Simulation summary

Q: What does transition-state theory on HSE06-D3(BJ)//r²SCAN+rVV10 with a CCSD(T) cluster correction give for the etch step (*N)2(*NH)SiF + HF(g) → (*N)2SiF2···*NH2 (HF adding across the Si-N back bond (to *NH); biaxially strained by -4%) on β-Si3N4(0001) with 6.0 × 10¹⁴ NH2/cm² and 6.0 × 10¹⁴ NH/cm² (periodic slab with a lateral area of 1.38 nm²) (remark: r2SCAN+rVV10 missed its lab check on barriers; a lower path may exist)?
A: The log₁₀ of the barrier-crossing rate (s⁻¹ per free site) from the gas phase at 25 °C and 1 Torr is -18.1, the log₁₀ of the barrier-crossing rate (s⁻¹ per free site) from the gas phase at 250 °C and 1 Torr is -9.4, the log₁₀ of the barrier-crossing rate (s⁻¹ per free site) from the gas phase at 600 °C and 1 Torr is -4.7, the log₁₀ of the surface reaction rate constant k (s⁻¹) from the adsorbed state at 25 °C is -15.0, the log₁₀ of the surface reaction rate constant k (s⁻¹) from the adsorbed state at 250 °C is -3.5 and the log₁₀ of the surface reaction rate constant k (s⁻¹) from the adsorbed state at 600 °C is 2.6.

Task: estimate the RPBE result for the silicon monovacancy on the mixed silicon–titanium termination of Mn5Si3-type Ti5Si3(10-10) (unreconstructed surface, lowest-energy termination) (remark: the same calculation in r2SCAN missed its lab check on pure metals' adatoms; uses lower magnetic states in which it wasn't relaxed).
Answer: E_m∥, migration barrier in the [001] direction 2.41 eV and diffusion activation energy Q = E_f + E_m along [001], stoichiometric crystal at 300 °C 3.01 eV

Task: estimate the r²SCAN ΔSCF result for Al(Hf)–Si(Hf) in monoclinic HfO2 (charge -1, atom: Si with 4 O at 1.66 to 1.68 Å, part of the defect) (remark: such values missed their lab check; the frozen core may make Si's shifts 10 to 20% too large).
Answer: Si 2p binding energy minus that of silicon substituting for hafnium in charge state 0 -0.59 eV, initial-state contribution to the Si 2p core-level shift relative to substitutional Si on the Hf site in charge state 0 -0.67 eV and final-state component of the Si 2p CLS (vs. Si_Hf with q = 0) 0.08 eV

Q: What does transition-state theory on r²SCAN+rVV10 give for bis(ethylcyclopentadienyl)ruthenium adsorbed on a full inhibitor layer of trimethoxy(propyl)silane (bound by Si(nPr)(OMe)3 + H* → SiC5H13O2* + CH4O; 2.8 per nm²), less one molecule per cell, on non-crystalline SiO2 with 4.1 surface OH groups per square nanometer (1.45 nm² supercell, gas pressure 10 Pa) (remark: not checked against measurements; one patch of a glass that a learned potential made; the slab has a lower form; with estimated vibrations)?
A: The log₁₀ of the equilibrium fractional surface coverage of the undissociated molecule at 250 °C, reactions excluded is -7.1.